First-principles data

According to r²SCAN on r²SCAN+rVV10 geometries, a surface Zn atom (bonded to 3 O, and to Cl of the adsorbate; 1.3 Å below the adsorbate-free surface's top heavy atom; one of 2 alike) beside reacted AlCl3 (split into AlCl2 (on O and Zn) and Cl (on Zn)) on hydroxylated wurtzite ZnO(0001) with a bridging OH density of 5.6 × 10¹⁴ cm⁻² (surface concentration Γ = 0.92 nm⁻²) (remark: the slab has an unscreened polarization field; other products may be lower) has a ground-state q_Bader(Zn) of 1.25 e, a Bader charge of Zn with the core hole (hole charge included) of 1.82 e and a range of initial-state Zn 2p3/2 core-level shifts among like atoms (max − min) of 0.20 eV.